{"compound": "O-deficient site (V_O) with added N close to the a-HfO₂/a-In₃GaZn₂O₈ interface", "system": "0.0 Å into the a-HfO₂ from interface 2", "method": "r²SCAN", "remark": "one site in one model; shallow levels aren't counted; includes a wider rearrangement of the stack", "stable charge state at the a-In₃GaZn₂O₈ VBM [e]": 4, "defect charge state with the Fermi level at the conduction band edge of amorphous In₃GaZn₂O₈ [e]": -1}
{"compound": "Mg_In point defect close to the interface of amorphous Al₂O₃ on amorphous In₃GaZn₂O₈", "system": "2.4 Å into the a-In₃GaZn₂O₈ from interface 1", "method": "TASK", "remark": "one site in one model; shallow levels aren't counted; includes a wider rearrangement of the stack", "stable charge state at the a-In₃GaZn₂O₈ VBM [e]": 1, "defect charge state with the Fermi level at the conduction band edge of amorphous In₃GaZn₂O₈ [e]": -1}